Computed values

LAK on r2SCAN geometries run on amorphous form of InGaZnO4, In atom (bonded to 4 O; to 5 O without the defect; 2.76 Å from the defect) at an O vacancy holding one H (charge +1; as H on metal; the missing O was bonded to 3 In and 1 Zn; nearest metals Zn at 2.1 Å, In at 2.1 Å, In at 2.6 Å, In at 2.8 Å and Ga at 3.0 Å) (remark: such values missed their lab check, which had only other elements; a learned potential made the glass; the structure isn't a minimum in HSE06) finished: C_Q(¹¹⁵In) = -281 MHz